Calculated properties

compound	symmetry	system	theory	remark	result
Nb3Fe2Cu	#123	-	DFT-r2SCAN	-	density of states N(E) averaged over approximately EF ± 0.2 eV 0.830 states/eV per atom; spin polarization near EF 34.31 %; maximum local spin moment 1.911 μB
C3HClTe3	#14	at a pressure of 4 GPa	rVV10	-	volume per atom 19.7 Å³ per atom
BaZnIn	#194	-	PET-OMAD-S (machine-learned potential)	-	volume per atom 29.4 Å³ per atom
Ti2V3N5	#187	-	N12-SX	-	maximum local spin moment 0.701 μB
Ce3Ni2B2N3	#139	+1% (001) biaxial strain, out-of-plane dimension fixed	HISS	-	computed E_gap 0.00 eV
SrTaO3	#140	-	DFT (LDA)	doubtful: it includes the strain energy of another functional's geometry	formation enthalpy -3.42 eV per atom
Pb2CdSnTe4	#160	[0001] axis strained uniaxially by -1%	DFT-HSE06	doubtful: the cell may not be fully relaxed	computed E_gap 0.58 eV
Zn6STe5	#12	-	DFT-PBEsol	-	volume per atom 21.7 Å³ per atom
La2TaNbO8	#5	under biaxial strain of +1.6% in the (100) plane	evGW0@r2SCAN	-	computed E_gap 6.10 eV
TaNbN2	#6	Pm chemical order, 33% hetero-pairs	MVS	-	density of states N(E) averaged over approximately EF ± 0.4 eV 0.113 states/eV per atom
C6H6IP	#11	-	HISS	-	computed minimum direct band gap 4.089 eV; harmonic average of the effective mass of holes over crystal directions 2.819 mₑ
Co8InSiAl6	Fmmm	spins alternating (010) planes	DFT-PBEsol	-	ρ_calc 6.956 g/cm3; average nearest-neighbor distance ⟨dNN⟩ 2.436 Å